First-principles data

interstitial H near the interface of orthorhombic HfO2(100) on amorphous SiO2, 4.0 Å into the orthorhombic HfO2 from interface 2, bonded to 1 O at charge +1, bonded to 3 Hf at charge -2 by HSE06 (remark: one site in one model; one charge is only metastable; its depth differs with its charge; this method missed its lab check) -> transition level above valence band of orthorhombic HfO2 (-1/-2) 6.18 eV, transition level below conduction band of orthorhombic HfO2 (-1/-2) -0.15 eV, transition level above valence band of amorphous SiO2 (-1/-2) 6.58 eV, transition level below conduction band of amorphous SiO2 (-1/-2) 0.89 eV